When the (100) surface of TaIr5 in Cmmm (3.9 Å film) is calculated with BLYP, the work function is 4.11 eV.
We ran r2SCAN+D3(BJ) on the (001) surface of SrLa4Se5 in I4/mmm (15.1 Å film) and found that its work function is 2.42 eV.